Simulation summary

Compound, System, Method, Remark, Standard deviation over samples of the formation energy at the most stable site (charge +1) [eV], "Standard deviation over samples of the formation energy at the most stable site (charge -1, counting only the hydride at -1) [eV]"
H_i in a-In-Ga-Zn-O (In:Ga:Zn = 1:1:2), "E_F at the CBM, referenced to ½H₂", HSE06 (relaxed in HSE06), a learned potential made the glass; not checked against measurements, 0.15, 0.22